When GaInCu2Se4 (space group I-4) is calculated with PET-MAD-S 1.6 (machine-learned potential), the Hill shear modulus is 7.43 GPa, the VRH-averaged elastic modulus E is 20.33 GPa, the mixing energy relative to CuInSe2 and CuGaSe2 in the I-42m structure is -6.016 meV per atom and the isotropic Poisson ratio (VRH) is 0.368.